Calculated properties

With DD-RSH-CAM, we obtain for Al4CO4 (aluminum tetraoxycarbide) (#36) a theoretical E_gap of 6.56 eV.
Calculations on Sc2FeVO6 (R3) with r2SCAN+rVV10 yield a theoretical E_gap of 0.00 eV.
With DFT-LDA, we obtain for Sb3S3O2 (#139) (biaxially strained by -4.5% in the (001) plane) a theoretical E_gap of 0.00 eV.
Calculations on ScBiS3 (#2) (P-1 atomic arrangement with 75% mixed pairs) with SOGGA11-X yield a theoretical E_gap of 3.85 eV.
Calculations on Rb3SbBr6 (#225) (under an applied pressure of 3 GPa) with DFT (PBEsol) yield a theoretical E_gap of 2.66 eV.
With MS0, we obtain for FeS6F2 (#2) (alternating spin-up and spin-down (001) planes) a theoretical E_gap of 1.97 eV.
Calculations on MgCd4S4Te (#160) with r2SCAN meta-GGA yield a theoretical E_gap of 0.44 eV.
With DFT-LDA, we obtain for Ti4Ru (I4/m) a theoretical E_gap of 0.00 eV.
With sX-LDA, we obtain for TlNiF3 (Pm-3m) (on the lattice of TlPdF3) a theoretical E_gap of 4.74 eV.
Calculations on SnGeSe2 (#31) with GW (G0W0@PBEsol) yield a theoretical E_gap of 0.79 eV.
Calculations on CS2 (carbon disulfide) (#136) (under an applied pressure of 1.5 GPa) with r2SCAN-L yield a theoretical E_gap of 2.53 eV.
With HISS, we obtain for TaRuCoGa (#216) (biaxially strained by +1% in the (111) plane) a theoretical E_gap of 0.00 eV.